| Compound | Symmetry | System | Method | Remark | E<sub>form</sub> [eV atom⁻¹] |
|---|---|---|---|---|---|
| Li<sub>2</sub>CaAsP | Fmm2 | Fmm2 order | PET-OMat-S (machine-learned potential) | - | -0.82 |
| LaAu<sub>2</sub>ZnGe | P4/nmm | - | MACE-MPA-0 (machine-learned potential) | - | -0.61 |
| NbIrCu4 | F-43m | - | BLYP | - | -0.09 |
| C<sub>6</sub>H<sub>6</sub>AlIO<sub>2</sub> | P-1 | - | r2SCAN | doubtful: it includes the strain energy of another functional's geometry | -0.46 |